- Mg$_2$CdZnCu$_2$O$_6$ in Cm: GGA-PBE mean distance from Zn to its 4 nearest neighbours 1.996 Å, mean distance from Cu to its 4 nearest neighbours 1.989 Å
- Hg$_4$ZnCdTe$_6$ in C2: GGA-PBEsol mean distance from Zn to its 4 nearest neighbours 2.674 Å, mean distance from Cd to its 4 nearest neighbours 2.851 Å